In4GaAs5 (space group I-4), (100) surface, 14.2 Å film; PET-MAD-S 1.6 (machine-learned potential); surface energy 0.9 J/m2
Rh6NiAl5 (space group Cmmm); SevenNet-l3i5 (machine-learned potential); formation energy from the elements -0.9 eV atom⁻¹
RhAl8 (space group I4/mmm), (110) surface plane, 11.9 Å thin film; PBEsol; mean density of states in a window of roughly ±0.2 eV centred on EF 0.518 states/eV per atom
Ta3Mo4 (space group R-3m), (10-11) surface, 11.4 Å film; r²SCAN; electron work function 3.8 eV
Sc4RhNi2Zn (space group R-3m), substitutional Ru on the Rh site, 1-in-4 replacement; AM05; mean density of states in a window of roughly ±0.4 eV centred on EF 0.674 states/eV per atom
Ga2AlAsTe3 (space group Cm), (010) surface plane, 10.2 Å thin film; MS0; valence band maximum below the vacuum level 5.0 eV
Cs2ReFBr5 (space group I4mm), (100) surface, 11.2 Å film; HISS (remark: not the ground state); electron affinity (EA) 3.8 eV
Ag2Al2S3Te (space group C2); BLYP; theoretical maximum bandgap in the neighbourhood of the Fermi energy 1.627 eV; theoretical HOMO-LUMO gap 1.627 eV
TaSn2SSe5 (space group Cm); rVV10; volume 26 Å3/atom
Sc2HfIr3 (space group P4/mmm), (110) surface plane, 8.8 Å thin film; PBEsol; electron work function 4.3 eV
CsCuSe (space group Cmcm), (100) surface plane, 8.2 Å thin film; LDA; electron affinity (EA) 2.9 eV
NaMg2InSe4 (space group I-42m), (100) surface plane, 15.6 Å thin film; HSE06; mean distance to the closest neighbouring atom 2.574 angstrom; vertical distance between the film's topmost and bottommost nuclei 15.58 angstrom; smallest interatomic separation 2.439 angstrom
Hf2PtSi2 (space group P4/mbm), (100) surface, 12.6 Å film; HSE03+SOC; theoretical E_gap 0.0 eV
Lu5ScIrO12 (space group P1); r²SCAN (remark: doubtful); electron effective mass 1.63 m_e
PdV2S2Se4 (space group C2/m); rVV10 (remark: without LO-TO splitting); top zone-centre optical mode 368 cm⁻¹
Ni3Ge2 (space group R-3m); PBEsol (remark: without LO-TO splitting); top zone-centre optical mode 356 cm⁻¹